Calculated properties

CsC8P (space group Pnma, orthorhombic) was studied in r2SCAN+rVV10, where its incompressibility equals 46 GPa.

Within r2SCAN+rVV10, Cs2CdSnTe4 (space group I-42m, tetragonal) is found to have a mass per unit volume of 5.39 g/cc, a decomposition energy (negative if stable) of -27 meV atom⁻¹ and a cohesive energy of the solid of 2.87 eV per atom.